When a vacancy–vacancy defect pair (V_{La}–V_{O}) in rhombohedral perovskite LaAlO3 (lowest-energy structure taken separately for each charge) is calculated with DFT-HSE06 (remark: rough, as the host's stress is far from linear; the supercell may bias an open shell's anisotropy; a charge isn't stable at this strain; not checked against measurements), the thermodynamic transition level ε(0/-1) relative to the valence band maximum at a hydrostatic volumetric strain of +1.5% is 0.526 eV and the CTL (0/-1) from the valence band edge at -1% strain, [100] uniaxial loading, most favourable orientation is 0.444 eV.
When a vacancy of S next to a vacancy of S in zinc-blende ZnS [F-43m] (in its lowest form at each charge) is calculated with DFT-HSE06 (remark: not checked against measurements), the thermodynamic transition level ε(0/-2) relative to the valence band maximum at a hydrostatic volumetric strain of +1.5% is 2.971 eV and the CTL (0/-2) from the valence band edge at +1% strain, [110] uniaxial loading, most favourable orientation is 2.909 eV.
We ran DFT-HSE06 on W on In's site next to Zn on Ga's site in InGaZnO4 [P2/m] (with its cations ordered, in its lowest form at each charge) (remark: the supercell may bias an open shell's anisotropy; its two charges lie on unlike sites or axes; a charge isn't stable at this strain; not checked against measurements) and found that its thermodynamic transition level ε(+1/0) relative to the valence band maximum at a hydrostatic volumetric strain of +1.5% is 3.007 eV and its ε(+1/0) − E_VBM at +2% biaxial (001) strain is 2.814 eV.